DFT results

When wurtzite Al₀.₆₇Sc₀.₃₃N doped with 16.7% Y on the cation sites ((0001) film at -1% biaxial strain, one quasi-random Al24Sc16Y8N48 cell) is calculated with r²SCAN (remark: not checked against measurements), the √(C33^D/ρ) is 7.84 km s⁻¹. We ran RPBE + defect scattering theory on molybdenum incorporated on the nickel sublattice in NiAl (nickel monoaluminide) in #221 (remark: not checked against measurements) and found that its specific residual resistivity (dilute limit) is 13.1 μΩ cm per at.%. We ran PBE0-D3(BJ)/SMD//B3LYP-D4 with 12 explicit outer waters on the complexation reaction [RuO₂F(OH)(H₂O)] + HF → [RuO₂F₂(H₂O)₂] in water (remark: not checked against measurements, and ωB97M-V/SMD's mean absolute error on binding constants is 1.8 log units) and found that its logarithm of the equilibrium constant (log_10 K) at 25 °C is -4.0. We ran LAK ΔSCF on r²SCAN geometries on an O atom (neighbours Ga at 1.87 Å (which has 4 O), Ga at 1.88 Å (4 O), Zn at 2.16 Å (5 O); 1.51 Å from the defect) at an O vacancy (charge +2; the missing O was bonded to 2 In, 1 Ga and 1 Zn; nearest metals Zn at 1.9 Å, Ga at 2.0 Å, In at 2.4 Å, In at 2.6 Å and Ga at 3.3 Å) in amorphous oxide with a metal composition of In:Ga:Zn = 2:1:2 (remark: not checked against measurements; a learned potential made the glass; without the cell's charged background, about 0.2 eV higher per unit of positive charge) and found that its O 1s XPS binding energy shift vs. the mean over O atoms in the defect-free film is 0.74 eV.